C₅H₆OS in P2₁2₁2₁, no. 19
functional: r²SCAN+rVV10
2p orbital population per C atom (occupied states): 2.8
occupied C 2p band center relative to the valence band maximum: -4.97 eV
1s orbital population per H atom (occupied states): 0.6
occupied H 1s band center relative to the valence band maximum: -5.98 eV
2p orbital population per O atom (occupied states): 4.2
occupied O 2p band center relative to the valence band maximum: -4.85 eV

Bi2 La1 Na3 S6 in C2/m, no. 12
functional: r²SCAN shifted to the HSE06 gap with spin–orbit coupling
index of refraction at 589 nm for light polarized perpendicular to the ab-plane: 2.86
n_a(589 nm): 3.20
RI at 589 nm (along b): 3.21